Calculated properties

Within LAK on r2SCAN geometries, a Zn atom (bonded to 5 O; 3.13 Å from the defect) at an O vacancy holding one H (charge -1; as H on metal; the missing O was bonded to 1 In and 2 Zn; nearest metals Zn at 1.9 Å, In at 2.2 Å, Zn at 2.4 Å, Ga at 3.0 Å and Zn at 3.5 Å) in amorphous InGaZnO4 (remark: such values missed their lab check; a learned potential made the glass; metals trap two of the electrons, and in HSE06 such forms are almost never as stable as charge +1) is found to have a quadrupole coupling C_Q of ⁶⁷Zn of -28.0 MHz.